Computed values

Na$_2$SiOS$_2$ [Cmc2$_1$] was studied in DFT-r2SCAN, where its particle flatness (Wulff model) equals 1.616, its percentage area of the main crystallographic form in the equilibrium habit equals 38 %, its weighted surface energy of the Wulff shape equals 0.31 J/m2 and its formation energy of a 5 nm nanoparticle equals -1.624 eV atom⁻¹.

Within r²SCAN+rVV10, CdZnSe$_2$ [R3m] is found to have a particle flatness (Wulff model) of 1 and a weighted surface energy of the Wulff shape of 0.471 J/m2.